First-principles data

AlCl adsorbed on Al/Ir-terminated IrAl(110), 1.02 nm² cell by optB88-vdW//rev-vdW-DF2 (remark: not checked against measurements; the surface itself rearranges; a forced packing, past saturation) → average adsorption energy per adsorbate at a coverage of 10.8 nm⁻² (negative if bound) -2.29 eV
SiO2 (P3121), cleavage on the (0001) plane, α-quartz structure, cut between atomic planes 0.54 Å apart, with O outermost on both sides by DFT (r2SCAN) (remark: on a k-mesh that may miss the band edges) → calculated band gap at large rigid separation 1.78 eV
AlCl + O⁺ + 2e⁻ channel in the electron ionization of gas-phase AlOCl by PBE0-D3(BJ)//ωB97X-D3(BJ) (remark: not checked against measurements) → thermochemical reaction threshold ΔE(0 K) 17.98 eV
amorphous In-Ga oxide (In:Ga = 1:2), O atom (bonded to 3 Ga; 3.38 Å from the defect) at interstitial H (charge +1; as a hydroxyl; nearest metals Ga at 2.3 Å, In at 2.5 Å, Ga at 2.7 Å, Ga at 2.8 Å and In at 3.1 Å) by LAK on r²SCAN geometries (remark: such values missed their lab check; a learned potential made the glass; the sign means little, as η is near 1) → oxygen-17 quadrupolar coupling C_Q 4.32 MHz
AlN (wurtzite), Lu content 33.3% of cation sites, (0001) film at +1% biaxial strain, one quasi-random Al32Lu16N48 cell, single domain by r²SCAN+rVV10 (remark: not checked against measurements) → stiffness coefficient C11 276 GPa, stiffness coefficient C12 133 GPa, stiffness coefficient C13 125 GPa, stiffness coefficient C33 212 GPa, stiffness coefficient C44 96 GPa
diamond cubic Si (Fd-3m, no. 227), carbon in an interstitial position, charge +1, spin 1/2, about C2v symmetry, nucleus: Si with 4 Si at 2.34 to 2.36 Å, 3.29 Å from the atom with the most spin, mean of 4 alike by DD-PBE0 on HSE06 geometries (remark: the isotropic part lacks core polarization) → A_iso(²⁹Si) -22.5 MHz, axial component b of the ²⁹Si hyperfine tensor (A∥ = a + 2b) -5.00 MHz
Hf0.5Zr0.5O2 in the tetragonal P42/nmc phase with 6.25% germanium substitution on the cation sublattice, clamped to the polar phase's (111) plane at 0% biaxial strain, in its own lowest orientation, one quasi-random Hf15Zr15Ge2O64 cell by DFT (PBEsol) (remark: the same calculation in r2SCAN+rVV10 missed its lab check) → tr(ε^S)/3 (static, relative) 49.4, out-of-plane static permittivity at fixed strain, fourfold axis about 55° from the film normal 46.7, lowest principal clamped static permittivity ε^S 20.0, intermediate principal value of the clamped static dielectric tensor 60.7, maximum principal value of the clamped static dielectric tensor (constant strain) 67.4
gas-phase reaction BiCl → Bi + Cl by a collision-limit estimate on ωB97M(2)//PBE0-D3(BJ) (remark: not checked against measurements; spin-orbit coupling is treated only roughly) → log10 of an upper bound on the high-pressure rate constant in s⁻¹ at 200 °C -17.2, log10 of an upper bound on the high-pressure rate constant in s⁻¹ at 300 °C -11.6, log10 of an upper bound on the high-pressure rate constant in s⁻¹ at 400 °C -7.6